Simulation summary

Calculations on substitutional Nb on the Ti site at the (101)-oriented head-to-tail 90° domain wall of tetragonal PbTiO₃ (q = +1, defect site (0.5, 0.5, 0.5) in the nonpolar parent cell, 89 Å² of wall per defect) with r²SCAN+rVV10 yield a distance from Nb to its nearest bonded neighbour at the lowest-energy domain-wall site of 1.86 Å, a net atomic charge of Nb from Bader analysis, most stable site at the DW of 2.83 e, a minimum bond length at Nb in the domain where the defect is lowest in energy of 1.83 Å and a Bader charge of Nb in its preferred domain of 2.82 e.